Simulation summary

Ag2HgSiSe4 (space group I-42m), interstitial Co / r2SCAN+rVV10, against HSE06's band edges / EC − ED: 0.05 eV / distance of the deepest charge transition level from the closer band edge: 0.40 eV